Computed values

| Formula | Space group | Method | Result |
|---|---|---|---|
| RbInIBr | P4/mmm, No. 123 | r2SCAN+rVV10 | electrons per atom (filled shells, Rb 4p) 6.0; band centre from the valence band top (filled shells, Rb 4p) -10.72 eV; electrons per atom (filled shells, In 5s) 1.9; band centre from the valence band top (filled shells, In 5s) -3.18 eV; electrons per atom (filled shells, In 5p) 0.9; electrons per atom (filled shells, I 5p) 5.5 |
| C$_{14}$H$_{16}$N$_{10}$O$_8$S$_2$ | P$\bar{1}$, No. 2 | r2SCAN+rVV10 | electrons per atom (filled shells, C 2p) 2.6; band centre from the valence band top (filled shells, C 2p) -5.07 eV; electrons per atom (filled shells, H 1s) 0.6; band centre from the valence band top (filled shells, H 1s) -5.40 eV; electrons per atom (filled shells, O 2p) 4.4; band centre from the valence band top (filled shells, O 2p) -3.92 eV |
| Bi$_3$NiMn$_2$O$_9$ | C2/c, No. 15 | r2SCAN+U | electrons per atom (filled shells, Bi 6s) 1.8; band centre from the Fermi level (filled shells, Bi 6s) -9.65 eV; electrons per atom (filled shells, Bi 6p) 1.3; band centre from the Fermi level (filled shells, Bi 6p) -4.96 eV; electrons per atom (filled shells, Ni 3d) 8.2; band centre from the Fermi level (filled shells, Ni 3d) -3.93 eV |
| MgAu$_8$In$_2$ | C2/m, No. 12 | DFT (r2SCAN) | electrons per atom (filled shells, Au 5d) 9.7; band centre from the Fermi level (filled shells, Au 5d) -4.77 eV; electrons per atom (filled shells, In 5s) 1.3; band centre from the Fermi level (filled shells, In 5s) -6.06 eV; electrons per atom (filled shells, In 5p) 2.4; band centre from the Fermi level (filled shells, In 5p) -4.23 eV |
| CrB-type LuGa | - | DFT (r2SCAN) | electrons per atom (filled shells, Ga 4p) 2.4; band centre from the Fermi level (filled shells, Ga 4p) -2.20 eV |
| PrB6 | Pm-3m | DFT (r2SCAN) | electrons per atom (filled shells, Pr 5d) 1.7; band centre from the Fermi level (filled shells, Pr 5d) -4.67 eV; electrons per atom (filled shells, B 2p) 2.4; band centre from the Fermi level (filled shells, B 2p) -6.02 eV |
| KLiNpTe$_3$ | P2$_1$/m, No. 11 | r2SCAN+rVV10 | electrons per atom (filled shells, K 3p) 6.0; band centre from the valence band top (filled shells, K 3p) -13.48 eV; electrons per atom (filled shells, Np 6d) 2.4; electrons per atom (filled shells, Np 5f) 4.0; band centre from the valence band top (filled shells, Np 5f) -0.83 eV; electrons per atom (filled shells, Te 5s) 1.7 |
| CaRuF$_5$ | C2/c, No. 15 | DFT (r2SCAN) | electrons per atom (filled shells, Ru 4d) 6.0; band centre from the valence band top (filled shells, Ru 4d) -2.52 eV; electrons per atom (filled shells, F 2p) 5.7; band centre from the valence band top (filled shells, F 2p) -5.61 eV |